Simulation summary

[TASK] Pt on Si's site with added H near the interface of SiO2 on Si0.75Ge0.25(001) strained to Si, 3.4 Å deep in Si0.75Ge0.25, measured from interface 1 (remark: one site in one model; one charge is only metastable; not checked against measurements): (+1/0) charge transition level above the VBM of Si0.75Ge0.25 = -0.15 eV, (-1/-2) charge transition level above the VBM of Si0.75Ge0.25 = 0.97 eV